crystal & symmetry & case & functional & remark & change in the rigid work of separation per Mg atom (from the pure crystal's) [eV] & peak traction (in rigid separation, estimated at r2SCAN's peak opening) [GPa] & relative change in the peak traction (from the pure crystal's, estimated at r2SCAN's peak opening) [%] \\
\hline
Cu & Fm-3m & cleavage through a sheet of Mg on Cu sites in the (100) plane, 3.92 Mg per nm² or 1 per 4 primitive cells of the plane, neutral cell, cut between atomic planes 1.79 Å apart & r2SCAN+rVV10 on r2SCAN geometries & not checked against measurements & -0.51 & 22.7 & -10.0 \\